According to DFT-HSE06, NaCuO2 in C2/m has a calculated E_gap (HOMO-LUMO) of 2.464 eV.
According to optB88-vdW, a substitutional sulfur impurity at the selenium site (S_{Se}) in antimony selenoiodide in Pnma (1 out of 8) (remark: doubtful: it includes the strain energy of another functional's geometry) has a substitution energy E_sub of -0.24 eV.
At the DFT-r2SCAN level, a (10-11)-oriented surface of 3R-calcium disilicide in R-3m (16.1 Å thick film) (remark: doubtful: it includes the strain energy of another functional's geometry) shows an E_surf of 1.05 J/m^2.
According to DFT-PBE, a substitutional selenium impurity at the arsenic site (Se_{As}) in Ta2Nb2AsP3 in C2 (1 out of 4) has a calculated E_gap (HOMO-LUMO) of 0.000 eV.